First-principles data

Crystal & Space group & System & Functional & Formation energy per atom [eV/atom] & experimental value \\
\hline
HoY3Ti4O14 & C2/c & - & r2SCAN meta-GGA & -3.65 & - \\
Cs1 Sb6 V6 & C2/m & - & r2SCAN+rVV10 & -0.33 & - \\
Ca2 O12 Pd5 & P$\bar{1}$ & - & r2SCAN meta-GGA & -1.10 & - \\
Al1 C4 N1 Si4 & Pmn2$_{1}$ & - & r2SCAN meta-GGA & -0.54 & - \\
silicon(IV) oxide & C2 & - & r2SCAN meta-GGA & -3.01 & SiO2 (phase not stated): formation enthalpy -910.9 kJ/mol (298 K) \\
BaLa2O4 & Pnma & - & HSE06 hybrid DFT & -3.25 & - \\
Ta2SbO6F3 & C2 & - & r2SCAN meta-GGA & -2.77 & - \\
Hf1 Nb1 O4 & P2$_{1}$/c & NM calculation & r2SCAN meta-GGA & -3.27 & - \\
Ag3 C4 V6 & P$\bar{3}$1m & - & r2SCAN meta-GGA & -0.41 & - \\
B1 O5 V3 & P2$_{1}$2$_{1}$2 & - & HSE06 hybrid DFT & -2.65 & - \\
Al1 F6 Sc1 & R$\bar{3}$ & - & r2SCAN meta-GGA & -4.08 & - \\
F2 Na1 Tl1 & Cmcm & NM calculation & r2SCAN meta-GGA & -2.31 & - \\
La1 Sb3 Se6 & P2$_{1}$/m & - & r2SCAN+rVV10 & -0.80 & - \\
Br3 In1 Zn1 & Pnma & - & r2SCAN+rVV10 & -0.87 & - \\
Al1 Bi1 Na1 Zr6 & P4/nmm & - & r2SCAN meta-GGA & -0.24 & - \\
Bi1 Ca1 Pr2 Pt2 Y2 & I$\bar{4}$2m & - & r2SCAN meta-GGA & -0.98 & - \\
WZ aluminium arsenide & - & - & r2SCAN meta-GGA & -0.62 & AlAs (F-43m): formation enthalpy -27.8 kcal/mol (298 K) \\
CsTh2As2P & P3m1 & - & r2SCAN+rVV10 & -1.33 & - \\
Cs2 Cu1 Se4 Ta1 & P2/c & - & r2SCAN+rVV10 & -1.16 & - \\
NiGa16Sn7O40 & P1 & - & r2SCANh & -1.88 & - \\
La5Ge2Te2 & Cmce & - & r2SCAN+rVV10 & -1.30 & - \\
Be8 O37 Se9 Zn1 & P1 & - & HSE06 hybrid DFT & -1.25 & - \\
As1 Hg1 In1 Se1 & R3m & - & r2SCAN+rVV10 & -0.32 & - \\
Pt2AlO6 & P42/mnm & - & r2SCAN meta-GGA & -1.36 & - \\
Hf1 N11 Y8 & P4mm & - & r2SCAN meta-GGA & -1.72 & - \\
Si6Se & Pmma & - & r2SCAN+rVV10 & -0.07 & - \\
Cu1 Mg2 O3 & Immm & - & r2SCAN+U+rVV10 & -2.25 & - \\
Li5 Sb1 Te1 & P4/mmm & - & r2SCAN+rVV10 & -0.89 & - \\
Al1 Cu1 Li1 & Imma & - & r2SCAN meta-GGA & -0.18 & - \\
lead(II) chromate & I4$_{1}$/a & - & r2SCAN+U & -1.68 & PbCrO4 (P21/c): formation enthalpy -225.2 kcal/mol (single crystal, 298 K) \\
C5 Sc4 Ta2 & Cm & - & r2SCAN meta-GGA & -0.76 & - \\
IrAuSn2 & P-3m1 & - & r2SCAN+rVV10 & -0.23 & - \\